DFT results

Compound  Case  Method  Remark  Reaction energy of ligand uptake [eV]
amorphous HfO2 surface with an F coverage of 6.7 nm⁻²  reaction HfBr* + F* + SiBr4(g) → HfBr2* + SiFBr3(g) at a top Hf atom (originally bonded to 5 F and 1 O), 1.19 nm² cell  HSE06-D3(BJ)//r2SCAN+rVV10  not checked against measurements; a state may be metastable; one patch of a glass that a learned potential made; the surface is metastable, as it has a lower form  -0.29